amorphous SiO2 bearing 4.1 fluorine atoms per square nanometer, Cl atom (bonded to Hf; one of 4 alike) of intact adsorbed HfCl4, coverage 0.69 per nm²; PBEsol ΔSCF on r²SCAN+rVV10 geometries (remark: not checked against measurements; one small patch, and a learned potential made the glass; the surface is metastable, as it has a lower form); Cl 2p3/2 core-level shift (CLS) from the line of Cl bound to Hf in gas-phase HfCl4 -0.77 eV
InGaZnO4 in the amorphous phase, Ga atom (bonded to 4 O; 2.81 Å from the defect) at an O vacancy holding two H (charge 0; as two H on metals; the missing O was bonded to 2 In and 1 Ga; nearest metals In at 2.0 Å, Ga at 2.0 Å, In at 2.9 Å, Ga at 3.6 Å and Ga at 3.9 Å); DFT (r2SCAN) (remark: not checked against measurements; a learned potential made the glass; includes a lasting rearrangement of the glass; with the core hole its sign may differ); initial-state Ga 1s core-level binding energy shift relative to the Ga average in the defect-free film 0.07 eV; change in the atom's initial-state Ga 1s binding energy on introducing the defect -0.01 eV
CHNH(a) → CH(a) + NH(a) at the Si-terminated NbSi2(10-12) surface; rev-vdW-DF2 (remark: not checked against measurements; the surface itself rearranges); surface reaction energy ΔE, each adsorbate in its own cell -1.17 eV
amorphous 1:3:6 indium-gallium-zinc oxide, O atom (neighbours Ga at 1.86 Å (which has 4 O), Ga at 1.98 Å (4 O), Zn at 2.06 Å (4 O), Zn at 2.08 Å (4 O); 3.01 Å from the defect) at an O vacancy (charge 0; the missing O was bonded to 2 Ga and 1 Zn; nearest metals Ga at 1.3 Å, Ga at 1.7 Å, Zn at 2.3 Å, Ga at 3.1 Å and Zn at 3.1 Å); r²SCAN with a full core hole (remark: such values missed their lab check; a learned potential made the glass); shift in the O K-edge absorption threshold with respect to the same atom without the defect 0.16 eV; shift in the center of gravity of the O K-edge absorption relative to the same atom without the defect -0.04 eV
H-covered Ge(111), reaction Si2H6(g) + H* → Si2H5* + H2(g) (exchange with a surface group; the molecule's Si atom gives one of its own H atoms to the leaving group, and takes the surface's) at a surface Ge atom, 1.25 nm² cell; HSE06-D3(BJ)//r²SCAN+rVV10 (remark: not checked against measurements); adsorption energy of the reactant before it reacts (negative values mean binding) -0.34 eV; ΔE_rxn from the separated reactants to the separated products -0.60 eV; energy change from separated reactants to products still adsorbed on the surface -0.66 eV; desorption energy E_des (gaseous product) 0.06 eV
H adatom overlayer on Al/Ir-terminated IrAl(110), 1.02 nm² cell; RPBE//rev-vdW-DF2 (remark: not checked against measurements); ΔEf per adsorbate at 15.6 nm^-2 vs. H2(g), mean -0.41 eV; ΔEf per adsorbate at 17.6 nm^-2 vs. H2(g), mean -0.29 eV; ΔEf per adsorbate at 21.5 nm^-2 vs. H2(g), mean -0.09 eV; ΔEf per adsorbate at 23.5 nm^-2 vs. H2(g), mean -0.01 eV
T′-La2PdO4 [I4/mmm], r2SCAN structure; r²SCAN with spin–orbit coupling + Boltzmann transport with a constant mean free path (remark: the same calculation in r2SCAN missed its lab check; it has a gap, or nearly one, in some functional, so may be no metal; the mean Hall coefficient's sign depends on the scattering that is assumed; may not be converged; so anisotropic that a polycrystal's value can lie far from the mean; numerically unsure, as it hardly conducts in one direction); ordinary Hall coefficient R0 at 295 K in a weak field parallel to a (negative for electron-like carriers) 27.9 ×10⁻¹⁰ m³/C; low-field ordinary RH (295 K, H ∥ c) -2.83 ×10⁻¹⁰ m³/C; 295 K ordinary Hall coeff. (low field, avg. over directions, − for electrons, + for holes) 17.6 ×10⁻¹⁰ m³/C
the reactant complex of the gas-phase ligand exchange WBr5 + BH3 → WHBr4 + BH2Br, doublet; r²SCAN-D4//ωB97X-D3(BJ) (remark: not checked against measurements; strong spin-orbit coupling is left out); ΔH(298 K) relative to separated reactants -38.1 kJ mol⁻¹